HSE06 predicts that Mg2Au4CuSn (R-3m) (remark: doubtful: it includes the strain energy of another functional's geometry) has a heat of formation of -0.34 eV atom⁻¹. OFR2 predicts that Ca2VMnO7 (Cm, monoclinic) has a calculated largest spacing between adjacent energy levels near the Fermi level of 1.216 eV and a calculated gap between the highest occupied and lowest unoccupied levels of 1.216 eV. r2SCAN predicts that the (11-20) surface of Sc4InGeC2 (P-6m2) (8.2 Å film) has an average distance from each atom to its closest neighbor of 2.340 Å, a vertical distance between the film's topmost and bottommost nuclei of 6.510 Å and a separation of the closest pair of atoms of 2.120 Å. PET-OMAD-S (machine-learned potential) predicts that Zr5TaAsN5 (P1, triclinic) (intermediate pair) (remark: doubtful: the cells may differ in a second way, such as a distortion that only some of them made, so their differences needn't come from the stated change) has a defect–defect interaction energy (negative if attractive) of -0.942 eV. r2SCAN gives MgAuP (11-20) (P3m1, trigonal) (8.2 Å slab) a VBM depth below vacuum of 4.39 eV. PBEsol predicts that TiMo (Pmmn, orthorhombic) has an average volume per atom of 15.6 Å3/atom. rMS-RPBEl gives Se substituting for B in AlB2-type TaB2 (P6/mmm) (1 in 16) (remark: doubtful: it includes the strain energy of another functional's geometry) an energy of substitution of 7.88 eV. r2SCAN+SOC predicts that W substituting for Mo (site 2 of 3) in Mo5Ir4Rh (P4/mmm) (4% W) has a density of electronic states g(E) within roughly 0.4 eV on either side of the Fermi level of 0.560 states/eV per atom. MS-B86bl predicts that KRh2P2 (100) (I4/mmm, tetragonal) (7.8 Å slab) has a density of electronic states g(E) within roughly 0.2 eV on either side of the Fermi level of 0.676 states/eV per atom. PBEsol gives a Vac_H⁰ center (site 3 of 3) in NaBH3 (P-1, triclinic) (supercell size: 60 atoms, reference: pure elements) a formation energy E_f of 1.92 eV. HSE12s predicts that a (10-10)-oriented slab of CrIr5 (approximately 12 Å in thickness, {11-20}-oriented with respect to the parent hexagonal axes) has an E_vac − E_F of 4.77 eV. PBEsol gives a (110)-oriented slab of MgCo3Al2 (around 8 angstroms thick, outermost aluminum swapped out for gallium) a magnetization M of 0.28 μB/atom. PBEsol predicts that HfTa4C5 (I4/m) has an average volume per atom of 11.2 Å3/atom. LDA predicts that an Au_Si center in A15 trimolybdenum silicide (on 1 of 8 sublattice sites) has a density of electronic states g(E) within roughly 0.4 eV on either side of the Fermi level of 0.480 states/eV per atom. PET-MAD-S 1.6 (machine-learned potential) predicts that a Pb_Sn center (next to 3 Ni and 3 Pd) in PdAuNiSn2 (P3m1, trigonal) (on 1 of 12 sublattice sites) has an energy of substitution of 0.68 eV. r2SCAN gives an In_Ag center (10-fold site) in SrAg8Ga4 (P-1, triclinic) (on 1 of 16 sublattice sites) a density of electronic states g(E) within roughly 0.4 eV on either side of the Fermi level of 0.286 states/eV per atom.